| compound | system | method | intrinsic atomic orbital partial charge on rhodium [e] | intrinsic atomic orbital charge on the 1,2,4-triazole ligand [e] | average net charge per water ligand from IAO population analysis [e] | hydroxide ligand IAO charge [e] | maximum hydrogen IAO charge [e] |
|---|---|---|---|---|---|---|---|
| [Rh(C2H3N3)(OH)(H2O)4]²⁺ in aqueous solution | octahedral, singlet, ligand bound by 1 ring N, protonated at ring N; ligand, in any protonation state: 1,2,4-triazole | ωB97M-V/SMD//B3LYP-D4 with no outer waters | 1.34 | 0.40 | 0.20 | -0.52 | 0.449 |